r²SCAN gives the (2 0 1) Ti4N surface (space group Cmmm, no. 65) a work function of 4.25 eV.